Simulation summary

[r2SCAN+U] monoclinic Ba₄Sr₄PbFe₄Hf₂O₁₆Br₆ in P2/m, #10: heat of formation = -2.7 eV atom⁻¹
[HSE06] tetragonal ordered BeSn₀.₅Si₀.₅P₂ in I4̄, #82: heat of formation = -0.4 eV atom⁻¹
[HSE06] Na3CuSn2Ge2 in Pmmn: heat of formation = -0.1 eV atom⁻¹
[r2SCAN+rVV10] trigonal In₂SnTe₃ in P3m1, #156: heat of formation = -0.4 eV atom⁻¹
[PBEsol] cubic Dy₃Mg₁₃ in Pm3̄m, #221: heat of formation = 0.0 eV atom⁻¹
[r2SCAN] La3InSiTe7 in P63: heat of formation = -1.2 eV atom⁻¹
[PBE0] LuHgF5 in C2/c: heat of formation = -3.0 eV atom⁻¹
[r2SCAN] trigonal BiSnTe₄ in P3̄m1, #164: heat of formation = -0.2 eV atom⁻¹
[r2SCAN] tetragonal LuTaO₄ in I4₁/a, #88: heat of formation = -3.5 eV atom⁻¹
[r2SCAN] ThCoSi in P63/mmc: heat of formation = -0.6 eV atom⁻¹
[PBEsol] Fe7Ga4Al20 in Pm-3: heat of formation = -0.3 eV atom⁻¹
[r2SCAN] tetragonal Li₄CaLaInTe₂ in P4/nmm, #129: heat of formation = -0.9 eV atom⁻¹